Formula  Space group  Case  Method  Result
K4Ta2Se9  P-1, no. 2  neutral Ta vacancy (V_{Ta})  DFT-r2SCAN  ΔM_tot per vacancy 1 Bohr magnetons
cesium aluminum tungstate  Cmcm, no. 63  -  DD-r²SCANH with spin-orbit coupling  E_g^dir − E_g (DD-r2SCANH) 0.11 eV
GeWO5  P2/c, no. 13  -  r²SCAN+U+rVV10  mass density 6.67 g cm⁻³
Ti2Re  P-3m1, no. 164  (21-30) slab  DFT-r2SCAN  work function φ 4.0 eV